DFT results

C4H7BrINTe2 (space group Cc, #9) was studied in HSE06, where its shortest bond length from I to its first coordination sphere equals 2.756 Å and its maximum first-shell I–neighbour separation r_max equals 3.474 Å.